{"compound": "intermetallic W2IrPt", "space_group": "P4/mmm, No. 123", "method": "HSE06", "density of states within about 0.4 eV of the Fermi energy [states/eV per atom]": 0.491}
{"compound": "titanium molybdenum tantalum sulfide (TiMo2TaS8)", "space_group": "P-6m2, No. 187", "system": "Se_S (site 1 of 4), dopant: Se, 4.17%", "method": "r2SCAN+rVV10", "density of states within about 0.4 eV of the Fermi energy [states/eV per atom]": 0.297}